Computed values

Compound & Symmetry & Theory & Static permittivity \\
\hline
K2PtTe2 & Immm & PBEsol & 11.5 \\